Simulation summary

Task: estimate the rVV10 result for ScFClI in R3m, rhombohedral.
Answer: theoretical density 4.241 g/cm3, mean NN distance 2.566 angstrom, a 3.820 angstrom, unit cell dimension c 21.03 angstrom and ⟨dNN⟩ (Sc site, 3-fold coordination) 2.206 angstrom

Q: What does DFT-r2SCAN give for SrBrCl in F-43m, cubic?
A: The theoretical density is 3.597 g/cm3, the mean NN distance is 3.122 angstrom, the mean interatomic distance between chlorine and its 4 nearest neighbouring atoms is 3.122 angstrom and the mean interatomic distance between bromine and its 4 nearest neighbouring atoms is 3.122 angstrom.

Q: What does PET-OMAD-S (machine-learned potential) give for YAgSi in P63mc, hexagonal?
A: The compression modulus is 91 GPa.

Task: estimate the PET-MAD-S 1.6 (machine-learned potential) result for Ga3Al3P2As4 in P3m1.
Answer: volume 22.0 Å³ per atom